Calculated properties

When rock-salt TiC (Fm-3m, no. 225) is calculated with BLYP, the formation energy is -0.81 eV/atom. As measured, it has a formation enthalpy of -185 kJ/mol (NaCl type, 298 K).